Computed values

tetragonal ordered Ga$_{0.5}$Al$_{0.5}$Sb in P-4m2, magnesium in an interstitial position (Mg$_{i}$), ordered alloy, under the most favorable growth conditions for the defect, Δμ_Mg = -0.54 eV relative to the elemental phase | r2SCAN+rVV10 with HSE06 band edges (remark: a lower state may be missing; not checked against measurements) | formation energy E$_{f}$ of the defect with charge +2 for a Fermi level at the top of the valence band 0.46 eV | formation energy E$_{f}$ of the defect with charge +1 for a Fermi level at the top of the valence band 1.30 eV
cubic ordered Mg$_{0.75}$Cd$_{0.25}$Te in P-43m, silicon in an interstitial position (Si$_{i}$), ordered compound, μ$_{i}$ set to the pure elements | HSE06 (remark: a lower state may be missing; not checked against measurements) | formation energy E$_{f}$ of the defect with charge -2 for a Fermi level at the top of the valence band 8.56 eV
ordered Hf$_{0.5}$Zr$_{0.5}$O$_{2}$ in P2$_{1}$, potassium in an interstitial position (K$_{i}$), ordered alloy, under the most favorable growth conditions for the defect, Δμ_K = -0.03 eV relative to the elemental phase | r2SCAN with HSE06 band edges + a polaron self-interaction correction (remark: a lower state may be missing; not checked against measurements) | formation energy E$_{f}$ of the defect with charge 0 for a Fermi level at the top of the valence band 7.20 eV
Al2SbAs in P-4m2, Ge on Al's site, an ordered alloy, in the growth that favours it most, with chemical potentials relative to the elements of 0 eV for Ge and -0.48 eV for Al | r2SCAN+rVV10 with HSE06 band edges (remark: not checked against measurements) | formation energy E$_{f}$ of the defect with charge +1 for a Fermi level at the top of the valence band 0.01 eV | formation energy E$_{f}$ of the defect with charge -1 for a Fermi level at the top of the valence band 2.71 eV | energy of defect formation with the Fermi level at the gap centre 0.68 eV
cubic ordered In$_{0.75}$Al$_{0.25}$As in P-43m, manganese at the aluminum position (Mn$_{Al}$), ordered alloy, under the most favorable growth conditions for the defect, Δμ_Mn = -1.04 eV and Δμ_Al = -1.22 eV relative to the elemental phases | r2SCAN+rVV10 with HSE06 band edges (remark: not checked against measurements) | formation energy E$_{f}$ of the defect with charge -1 for a Fermi level at the top of the valence band 1.34 eV | energy of defect formation with the Fermi level at the gap centre 0.82 eV
zinc-blende ZnS, tin at the zinc position (Sn$_{Zn}$), optimal growth conditions for doping, Sn at -0.47 eV and Zn at -1.47 eV on a chemical-potential scale where the pure elements are 0 | r2SCAN with HSE06 band edges (remark: not checked against measurements) | formation energy E$_{f}$ of the defect with charge +2 for a Fermi level at the top of the valence band -1.53 eV | formation energy E$_{f}$ of the defect with charge +1 for a Fermi level at the top of the valence band -0.04 eV | formation energy E$_{f}$ of the defect with charge 0 for a Fermi level at the top of the valence band 1.81 eV | formation energy E$_{f}$ of the defect with charge -1 for a Fermi level at the top of the valence band 5.51 eV | formation energy E$_{f}$ of the defect with charge -2 for a Fermi level at the top of the valence band 9.09 eV | energy of defect formation with the Fermi level at the gap centre 1.64 eV
rock-salt PbSe in Fm-3m, interstitial As, in the growth that favours it most, with chemical potentials relative to the elements of 0 eV for As | r2SCAN+rVV10 with HSE06 band edges (remark: a lower state may be missing; not checked against measurements) | formation energy E$_{f}$ of the defect with charge +3 for a Fermi level at the top of the valence band 1.97 eV | formation energy E$_{f}$ of the defect with charge +2 for a Fermi level at the top of the valence band 2.18 eV | formation energy E$_{f}$ of the defect with charge +1 for a Fermi level at the top of the valence band 2.25 eV | formation energy E$_{f}$ of the defect with charge 0 for a Fermi level at the top of the valence band 2.71 eV | formation energy E$_{f}$ of the defect with charge -1 for a Fermi level at the top of the valence band 3.06 eV | energy of defect formation with the Fermi level at the gap centre 2.61 eV
orthorhombic Si$_{2}$CN$_{4}$ in Aea2, iron in an interstitial position (Fe$_{i}$), Δμ$_{i}$ = 0 for all elements, relative to the elemental phases | HSE06 (remark: a lower state may be missing; a hybrid suits this metal reservoir poorly; not checked against measurements) | formation energy E$_{f}$ of the defect with charge -2 for a Fermi level at the top of the valence band 11.11 eV | formation energy E$_{f}$ of the defect with charge -3 for a Fermi level at the top of the valence band 16.73 eV
rhombohedral LaAlO3 in R-3c, Li on Al's site, in the growth that favours it most, with chemical potentials relative to the elements of -2.47 eV for Li and -7.22 eV for Al | r2SCAN with HSE06 band edges (remark: not checked against measurements) | formation energy E$_{f}$ of the defect with charge 0 for a Fermi level at the top of the valence band 3.27 eV | formation energy E$_{f}$ of the defect with charge -2 for a Fermi level at the top of the valence band 4.56 eV | energy of defect formation with the Fermi level at the gap centre -0.76 eV
Zn2SnO4 in P4122, As on Zn's site, on the 4a site with 6 O neighbours at a mean 2.13 Å, in the growth that favours it most, with chemical potentials relative to the elements of 0 eV for As and -1 eV for Zn | r2SCAN with HSE06 band edges (remark: not checked against measurements) | formation energy E$_{f}$ of the defect with charge +2 for a Fermi level at the top of the valence band -2.86 eV | formation energy E$_{f}$ of the defect with charge +1 for a Fermi level at the top of the valence band -1.05 eV
Ga3AlP4 in P-43m, Mo on Ga's site, an ordered alloy, in the growth that favours it most, with chemical potentials relative to the elements of -0.47 eV for Mo and -0.1 eV for Ga | r2SCAN with HSE06 band edges (remark: not checked against measurements) | formation energy E$_{f}$ of the defect with charge +2 for a Fermi level at the top of the valence band 2.15 eV | formation energy E$_{f}$ of the defect with charge +1 for a Fermi level at the top of the valence band 1.77 eV | formation energy E$_{f}$ of the defect with charge 0 for a Fermi level at the top of the valence band 2.86 eV | formation energy E$_{f}$ of the defect with charge -1 for a Fermi level at the top of the valence band 4.55 eV | formation energy E$_{f}$ of the defect with charge -2 for a Fermi level at the top of the valence band 7.16 eV | formation energy E$_{f}$ of the defect with charge -3 for a Fermi level at the top of the valence band 10.10 eV
HfO2 in P42/nmc, Y on Hf's site, in the growth that favours it most, with chemical potentials relative to the elements of -8.58 eV for Y and -9.07 eV for Hf | r2SCAN with HSE06 band edges (remark: not checked against measurements) | formation energy E$_{f}$ of the defect with charge +1 for a Fermi level at the top of the valence band 0.33 eV